ordered WS0.5Se1.5 [P3m1, no. 156], H(i)× center, 24-atom supercell, referenced to the pure elements
functional: DFT (PBE)
remark: doubtful: it includes the strain energy of another functional's geometry
defect formation energy: 1.18 eV

(0001) In3Ni2 surface [P-3m1, no. 164], 15.8 Å thick layer
functional: PW91
density of states within about 0.2 eV of the Fermi energy: 0.365 states/eV per atom

(010) TiSiO4 surface [Cmmm, no. 65], 6.3 Å thick layer
functional: HSE03
IP: 8.65 eV

Mn2ZrSnO6 [R3]
functional: DFT (PBE)
remark: not the ground state
formation energy per atom: -2.04 eV per atom